Calculated properties

At the rev-vdW-DF2 level, ScGe2SbSe5 [P3m1] (-2.25% isotropic strain within the (0001) plane) shows a lattice strain Δd/d_0 of the (0001) planes of 1.685 %. At the DFT-PBEsol level, HfTiRu2O8 [P2/m] (ε = +2.4% along [100], all other strain components zero) (remark: doubtful: the average over energy may be far from the value at the Fermi level itself, and can even change the other way) shows a density of electronic states g(E) within roughly 0.4 eV on either side of the Fermi level of 0.654 states/eV per atom. At the PBE+D3(BJ) level, WMo3Te8 [Pm] (under uniaxial strain of +2% in the [010] direction) shows an average volume per atom of 24.6 A^3/atom. According to DFT-PBE, 8H-SiC [P63mc] (+1.5% uniaxial strain along [11-20]) has an orientationally averaged effective hole mass (harmonic average) of 0.559 mₑ, an energy difference ΔE with respect to the unstrained lattice of 3.273 meV/atom and a uniaxial tensile stress (negative in compression) of 6.573 GPa. In the lab, SiC (6H, P63mc) shows a hole mass of 1 m_e (p-type, Hall measurements). At the HSE06@PBE level, CdZrO3 [R3c] shows a calculated energy band gap of 4.16 eV. At the DFT-PBE level, Al5P4As [I-4] shows a ⟨ε_∞⟩ of 8.382 and a n_∞ (orientational average) of 2.895. At the DFT-PBEsol level, breithauptite (NiSb) (remark: without LO-TO splitting) shows a maximum zone-center phonon frequency (no LO-TO splitting) of 263 cm⁻¹. According to DFT (LDA), CdNiCl4 [C2/m] (ε = +2.4% along [010], all other strain components zero) has a magnetization M of 0.33 μ_B/atom.